Simulation summary

BEEF-vdW on rev-vdW-DF2 geometries gives an ordered monolayer of the amine C18H39N (R-NH2 → RNH2*, R = octadecyl) on pristine (111) facet of Pd (5.09 molecules per square nanometre, with 1 in the computational cell) (remark: not checked against measurements; r2SCAN+rVV10's magnetism here may be an artefact) a SAM formation energy per molecule vs the unfunctionalized surface and gas-phase precursor (negative if exothermic) of -1.26 eV and a WF of the uncoated surface of 5.48 eV.
PBE0-D3(BJ) on r2SCAN+rVV10 geometries gives the reaction C=C + HBr → C(Br)-CH of one molecule with one C=C bond in a-C:H with a hydrogen content of 36 at.% (simulation cell C$_{96}$H$_{54}$) (at one 1.34 Å bond picked as typical, with the attacked C bonded to 1 H and 2 C, and the double bond's other C to 3 C at angles of 113° and 127° to the bond) (remark: the glass is a bond-switching model) a theoretical electronic gap of the cell at k = 0 before the gas molecule enters of 4.30 eV, a theoretical Γ–Γ gap of the periodic cell at the reactant-complex geometry of 4.32 eV and a theoretical supercell band gap at Γ in the product state of 4.38 eV.
ωB97M-V//r2SCAN+rVV10 predicts that the etch step *Hf + *OH + HF(g) + H2O(g) → *Hf-F + H2O(g) + H2O(g) (HF turning OH into H2O, with H2O as the proton's relay) on aminated monoclinic HfO2(001), with 3.8 bridging NH2 and 3.8 bridging OH per nm² (1.06 nm² cell) (remark: not checked against measurements; a barrierless path may exist; a higher saddle may lie on the way; other bonds change too; the path doesn't form the gaseous product; the surface is metastable, as it has a lower form) has a maximum energy climb along the path through desorption, from any state to a later one of 1.63 eV.
rev-vdW-DF2 gives the band of the symmetric C-H stretch of CH2 bonded to C and Si (one mode per cell) at the reacting site after the step O-H* + O-Si(nPr)Cl2* → (O)2Si(nPr)Cl* + HCl (earlier: Si(nPr)Cl3 binds at O-H and loses Cl as HCl) on OH-terminated amorphous SiO$_{2}$ (4.1 OH nm⁻²) (computational cell 1.5 nm² in area) (remark: one small patch, and a learned potential made the glass; the product may have lower forms) a bond length averaged over the stretching bonds of 1.107 Å.
rev-vdW-DF2 predicts that an ordered monolayer of the thiol C10H5F17S (R-SH → RS* + H*, R = 1H,1H,2H,2H-perfluorodecyl, H* on a surface anion) on bare GeO$_{2}$(110) in the rutile structure (2.24 molecules per square nanometre, with 2 in the computational cell) (remark: this kind of calculation missed its lab check; sensitive to the slab's thickness; such changes were mostly too negative) has a WF shift vs. uncoated substrate (flat-band vacuum-level step) of -0.80 eV.
r2SCAN on r2SCAN+rVV10 geometries predicts that the reaction Si-N + H2 → Si-H + H-N of one molecule with one Si-N bond in Hf$_{2}$Si$_{2}$O$_{5}$N$_{2}$ in non-crystalline form (single representative site, d(Si–N) = 1.69 Å, attacked Si coordination: 2 O + 2 N, leaving N coordination: 3 Si, ∠Si–N–Si = 120° and 151° to the breaking bond) (remark: the same calculation in r2SCAN+rVV10 missed its lab check on reaction energies; a learned potential made the glass; other bonds change too; the search is unsure in glasses with a metal; the attacked bond doesn't fully break) has an E(product) − E(empty glass) − E(free molecule) of 1.60 eV.
r2SCAN on HSE06 geometries gives the N$_\text{As}$–Ga$_\text{As}$ center in GaAs (charge -1, spin 1/2, about C1 symmetry, nucleus: Ga with 3 As at 2.44 to 2.48 Å and 1 Ga at 2.50 Å, 2.5 Å from the atom with the most spin) (remark: the isotropic part lacks core polarization; in a test radical the isotropic part was over 25% off the all-electron value) an isotropic hyperfine parameter a(⁶⁹Ga) of 411 MHz and a dipolar hyperfine coupling T(⁶⁹Ga) (A∥ = A$_{iso}$ + 2T) of 55.7 MHz.
binary-encounter-Bethe (BEB) theory on G0W0 levels//ωB97X-D3(BJ) gives gaseous SnCl3(NHtBu) (name: (tert-butylamido)trichlorotin) (remark: not checked against measurements) a total electron impact ionisation cross-section at 70 eV of 27.2 Å², a total electron impact ionisation cross-section at 100 eV of 26.2 Å², a total electron impact ionisation cross-section at 200 eV of 20.3 Å², a total electron impact ionisation cross-section at 500 eV of 11.7 Å² and a total electron impact ionisation cross-section at 1000 eV of 7.03 Å².
r²SCAN gives an extra Na atom in amorphous MoN (relaxed from the largest voids, mean over sites) (remark: a learned potential made the glass) a Bader charge of Na at the saddle point of the lowest-barrier hop of 0.82 e, an atomic volume of Na from Bader analysis, saddle point of the easiest hop of 6.9 Å^3, a magnetic moment of Na at the saddle point of the jump with the lowest migration barrier of 0 μ_B and a NN distance of Na (saddle point, lowest-barrier hop) of 2.15 Å.
BEEF-vdW on rescaled rev-vdW-DF2 geometries gives substitutional Ru on the Ti site 1.0 Å below the Si-terminated C49-TiSi$_{2}$(021) surface (a<c<b cell choice) (remark: the same calculation in rev-vdW-DF2 missed its lab check on pure metals; the real surface would probably be partly covered by its own adatoms) a substitution energy E$_{sub}$ (Ru on the Ti site, elemental solid reference states) of 0.37 eV and a segregation energy relative to the equivalent site 4.5 Å below the surface (negative if this site is favored) of -1.29 eV.
HSE06 on r2SCAN geometries predicts that an O atom (bonded to 3 Ga; 3.33 Å from the defect) at an O vacancy holding one H (charge +1; as H on metal; the missing O was bonded to 3 Ga; nearest metals Ga at 1.9 Å, Ga at 2.0 Å, Ga at 2.4 Å, Ga at 2.8 Å and Ga at 3.6 Å) in am-Ga$_{2}$O$_{3}$ (remark: such values missed their lab check; a learned potential made the glass) has an electric quadrupole coupling constant C_Q of the O-17 nucleus of 6.43 MHz.
optB88-vdW//rev-vdW-DF2 predicts that the reaction Ni(CH2CHCH2)(Cp)* → Ni(Cp)* + CH2CHCH2* on Al/Ni-terminated NiAl(110) precovered with 12.8 Al per nm² (slab area 0.94 × 10⁻¹⁴ cm² per cell) (remark: the same calculation in rev-vdW-DF2 missed its lab check on clean surfaces' barriers; the barrier may be far too high, as the path may not begin at the reactant's lowest pose; the surface itself rearranges) has a transition-state level on the energy profile, with the gas-phase reactant as zero of -0.58 eV.
PBEsol on rescaled RPBE geometries gives interstitial I in Ni (space group Fm-3m) (ferromagnetic, most stable site, I taken from HI with release of H2) (remark: not checked against measurements; the lowest interstitial has a host atom off its site, which may take a high barrier to reach; in the undisturbed crystal it would dissolve less, bind to vacancies more strongly and perhaps move faster; the small cell strains the interstitial, raising its energy) an E$_{sol}$ (no ZPE) of 6.67 eV and an E$_{sol}$ incl. RPBE ZPE of 6.68 eV.
LDA predicts that perovskite SrTiO3 with 4 Ba for Sr in 8 formula units (one quasi-random cell, (110) film clamped to the lattice of SrRuO3, space group Ama2, pseudocubic axes a ≤ b, single domain at 0 K and fixed strain) (remark: the same calculation in r2SCAN+rVV10 missed its lab check; functionals disagree over twofold along one direction; functionals give different space groups; for one orientation of the dopants; the cell is polar, so this may be a frozen ferroelectric's response; omits the quantum motion that keeps real SrTiO3 non-polar) has a ⟨ε$_{s}$⟩ of 207, an out-of-plane static κ of 149, a static ε$_{r}$ (E ∥ a) of 166, a static dielectric constant along b of 166 and an ε$_{c}$(0) of 288.
LAK ΔSCF on r2SCAN geometries predicts that an O atom (of a hydroxyl; neighbours Zn at 2.00 Å (which has 4 O), Zn at 2.04 Å (4 O), In at 2.46 Å (6 O); H at 0.995 Å; 1.0 Å from the defect) at interstitial H (charge +1; as a hydroxyl; nearest metals Zn at 2.5 Å, Zn at 2.5 Å, Zn at 2.6 Å, In at 2.7 Å and In at 3.2 Å) in amorphous In-Ga-Zn oxide (In:Ga:Zn = 2:1:3) (remark: a learned potential made the glass; includes a lasting rearrangement of the glass; without the cell's charged background, about 0.2 eV higher per unit of positive charge) has an O 1s core-level binding energy shift relative to the O average in the defect-free film of 1.79 eV.
ωB97M-V/SMD//B3LYP-D4 predicts that Si–O bond cleavage in Si(OSiH$_{3}$)(OH)F-OSiH$_{3}$ (SiO$_{2}$ cluster model) by HO$_{2}$⁻ in aqueous solution with the anion's O–O bond left intact (3 additional explicit water molecules, 1 M etchant, associative mechanism) (remark: this method missed its lab check) has a gas-phase electronic contribution to the activation free energy at 25 °C of 33.6 kJ mol⁻¹, a continuum solvation contribution to the Gibbs energy of activation at 25 °C of 27.1 kJ mol⁻¹, a vibrational zero-point term in the activation Gibbs energy at T = 25 °C of -1.5 kJ mol⁻¹, a thermal enthalpy component of the free energy barrier at 25 °C of -6.0 kJ mol⁻¹ and a −TΔS‡ at 25 °C of 14.6 kJ mol⁻¹.
HSE06 on r2SCAN geometries gives an O atom (bonded to 3 In and 1 Ga; 3.53 Å from the defect) at interstitial H (charge -1; as a hydroxyl; nearest metals In at 2.5 Å, In at 2.6 Å, Ga at 2.6 Å, In at 2.6 Å and In at 2.8 Å) in amorphous In-Ga-Zn oxide (In:Ga:Zn = 3:2:1) (remark: such values missed their lab check; a learned potential made the glass; it may ionize in a larger cell; metals trap two of the electrons, and in HSE06 such forms are almost never as stable as charge +1) an electric quadrupole coupling constant C_Q of the O-17 nucleus of 1.64 MHz.
PBEsol on HSE06 geometries gives Pt on Mg's site in MgO (space group Fm-3m) (charge +1, spin 1/2, about D4h symmetry, nucleus: O with 1 Pt at 2.06 Å and 5 Mg at 2.13 to 2.18 Å, 2.06 Å from the atom with the most spin, mean of 4 alike) a ¹⁷O isotropic hyperfine coupling constant of -8.60 MHz, an anisotropic part b of the ¹⁷O hyperfine interaction (A∥ = a$_{iso}$ + 2b) of -2.90 MHz, a ¹⁷O C$_{Q}$ of -6.19 MHz and a local spin population from Voronoi analysis of 0.014 electrons.
GGA-PBEsol predicts that Mg at the Σ9 symmetric tilt grain boundary with [1$\bar{1}$0] tilt axis and (114) habit plane in fcc Cu (A = 1.08 nm² per solute) (remark: the same calculation in r2SCAN missed its lab check) has an impurity segregation energy from substitutional solution in bulk copper, energetically most favourable site (negative if bound) of -0.51 eV.
r2SCAN-D4/SMD//B3LYP-D4 gives the Si-H bond of SiF$_{3}$-H broken by aqueous HF$_{2}$⁻ in the presence of NH$_{4}$⁺ (3 more waters included explicitly, 1 mol dm⁻³ etchant with its components already associated, proceeds associatively) (remark: this method missed its lab check; rough, as its top isn't a saddle) an activation free energy at 25 °C (largest rise from the reactants or any earlier minimum) of 29.2 kJ mol⁻¹ and a log10 of the Eyring rate constant per bond (s⁻¹) at 25 °C and 1 M preassociated etchant of 7.7.
HISS gives Hg$_\text{Al}$ in α-Al$_{2}$O$_{3}$ (space group R$\bar{3}$c) (total magnetization (μB): 1 for q = +2, 2 for q = +1) a generalized coordinate change ΔQ, charge states +2/+1 of 1.71 amu^½ Å and a largest atomic displacement between the +2 and +1 charge states of 0.12 Å.
HISS predicts that interstitial H in amorphous In-Mg oxide (In:Mg = 5:1) (mean over sites) (remark: a learned potential made the glass; not checked against measurements) has an energy below the CB edge at which the +1 and -1 charge states have equal formation energies (only the hydride counted for -1) of -0.96 eV.
r2SCAN+rVV10 predicts that the band of the antisymmetric N-C stretch of CH3 bonded to N (mixed with the rock of CH3 bonded to N; the lower in wavenumber of 2 such; one mode per cell) at the reacting site before the step SiMe3* → SiMe2* + Me* (earlier: SiMe3(NMe2) dissociates at its bond to NMe2) on pristine Ir(111) slab (computational cell 1.0 nm² in area) has a bond length averaged over the stretching bonds of 1.470 Å, an axial component of the bond's Cartesian interatomic force constant of 17.5 eV/Å² and a relative contribution of the named vibration to the band of 47 %.
G₀W₀@r2SCAN + r2SCAN relaxation energies gives substitutional Bi on the Al site in magnesium aluminate spinel (space group Fd-3m, cubic) (remark: spin-orbit coupling matters here, and is left out; a charge may not be stable; the host's gap may be too narrow; not converged with the cell's size; not checked against measurements) a charge-state transition level (1-/0) referenced to the VBM of 7.14 eV and a charge-state transition level (2-/1-) referenced to the VBM of 7.01 eV.
rev-vdW-DF2 gives SiHI$_{2}$ adsorbed on the CH$_{2}$CHCH$_{2}$-precovered Si-terminated NiSi$_{2}$(111) surface (5.2 CH$_{2}$CHCH$_{2}$/nm²) (slab area 1.15 × 10⁻¹⁴ cm² per cell) (remark: the layer rearranges into a higher form than its reference, and a lower one may exist; the layer has a lower arrangement that the search missed; the search may have missed a lower arrangement of the layer) a shortest bond from adsorbate Si to surface Si of 2.41 Å, an intra-adsorbate I–Si bond length of 2.52 Å and an intra-adsorbate Si–H bond length of 1.49 Å.
CCSD(T)//ωB97X-D3(BJ) gives Ta(CH$_{3}$)$_{2}$Cl$_{2}$I + HI → Ta(CH$_{3}$)Cl$_{2}$I$_{2}$ + CH$_{4}$ (gas-phase protonolysis) (remark: the same calculation in ωB97M-V missed its lab check on activation energies; its basis overbinds saddles with such heavy atoms, so the barrier is probably too low) a ΔH‡ (298 K, singlet path, vs. separated reactants) of 28.9 kJ mol⁻¹.
rev-vdW-DF2//r2SCAN+rVV10 gives the reaction SiH3* + H* → SiH4(g) (recombinative desorption) at two neighbouring top atoms (In-SiH3 and In-H) on H-terminated InN(0001) apart from the reaction site (H adatoms at 0.75 per surface atom, 1.30 nm² cell) (remark: r2SCAN+rVV10 missed its lab check on barriers; its electronic state is in doubt) an activation barrier of 1.06 eV and a reverse barrier height with respect to the products in their adsorbed state of 0.54 eV.
HISS predicts that the v$_\text{Al}$–C$_\text{N}$ center in AlN (total magnetization (μB): 1 for q = +3, 0 for q = +2) (remark: it has rearranged away from the named sites; the same atoms are lower as another defect; an unsure charge correction; the carrier changes its orbital on the way; such barriers missed their lab check, and real ones can be far lower) has a hole capture barrier from Marcus theory (initial charge state +2) of 0.02 eV.
r2SCAN-D4//ωB97X-D3(BJ) gives the gas-phase ionizing electron–TaCl$_{4}$(NiPr$_{2}$) collision yielding TaCl$_{4}$ + NiPr$_{2}$⁺ + 2e (fragment ion rearranged) (remark: not checked against measurements) an E$_{th}$ (thermochemical, 0 K) of 7.88 eV.
DD-r2SCAN predicts that the Ti$_\text{Si}$–Si$_\text{C}$ center in 4H-SiC (space group P6$_{3}$mc) (lowest formation energy configuration for each q) (remark: not checked against measurements) has an algebraically smallest eigenvalue of P$_{ij}$, the elastic dipole tensor, in the -1 charge state with E$_{F}$ at the valence-band edge (positive if the crystal expands) of 21.6 eV, an intermediate principal double-force moment of the defect (elastic dipole, positive = expansive), charge -1, Fermi level at the top of the valence band of 32.9 eV and a maximum eigenvalue of the elastic dipole tensor P$_{ij}$ for q = -1 and E$_{F}$ = E$_{VBM}$ (positive = expansive) of 34.9 eV.
r2SCAN on r2SCAN+rVV10 geometries gives a surface Si atom (bonded to 3 N, and to O of the adsorbate; 0.3 Å below the adsorbate-free surface's top heavy atom) beside intact adsorbed Ti(OiPr)4 on pristine β-Si$_{3}$N$_{4}$(0001) (surface coverage 0.67 nm⁻²) (remark: the surface is metastable, as it has a lower form) a ground-state partial charge on Si from Bader analysis of 3.09 e and a Bader charge on core-ionised Si, counting the hole's positive charge of 3.08 e.
RPBE on r2SCAN geometries gives Pt$_\text{Au}$ in cubic AuAl$_{2}$ (space group Fm$\bar{3}$m) (Δμ$_{i}$ ≤ 0 and vacancy E$_{f}$ ≥ 0 as the only bounds on the rich limits, no limits from other compounds) (remark: not checked against measurements) a dissolution energy of Pt from bulk Pt (Au-rich) of -1.58 eV and a dissolution energy of Pt from bulk Pt (Al-rich) of -2.83 eV.